First-principles data

With HSE, we obtain for Hf3VO8 (Immm) (remark: doubtful: the cell and its end members may not have kept one structure) a formation energy referenced to the P42/mnm phases of VO2 and HfO2 of 35.21 meV per atom.